formula, symmetry, system, functional, remark, result
TaRbSBr4(100) surface, "C2, No. 5", -, "band alignment (HSE06, as a correction to r2SCAN+rVV10)", -, "min(CBO, VBO) with respect to rutile TiO2 (HSE06) -0.94 eV; hole barrier Φh from rutile TiO2 at the HSE06 level -0.94 eV; ΔEc vs rutile TiO2 (HSE06, most stable face) 0.41 eV"
scheelite-type AgTcO4, I41/a, (112) surface, "band alignment (HSE06, as a correction to r2SCAN+rVV10)", about 0.4 eV less on a face of like energy, "min(CBO, VBO) with respect to rutile TiO2 (HSE06) -0.52 eV"
NbTiBiO6(001) surface, "P1, No. 1", -, "band alignment (HSE06, as a correction to r2SCAN+rVV10)", a learned potential puts a cut that couldn't be used 0.21 J/m² lower, "min(CBO, VBO) with respect to rutile TiO2 (HSE06) -1.59 eV; hole barrier Φh from rutile TiO2 at the HSE06 level -1.59 eV; ΔEc vs rutile TiO2 (HSE06, most stable face) 1.90 eV"
Zn4TeSe2S(110) surface, "I-42m, No. 121", -, "band alignment (HSE06, as a correction to r2SCAN+rVV10)", -, "min(CBO, VBO) with respect to rutile TiO2 (HSE06) -2.20 eV; hole barrier Φh from rutile TiO2 at the HSE06 level -2.20 eV; ΔEc vs rutile TiO2 (HSE06, most stable face) 1.34 eV"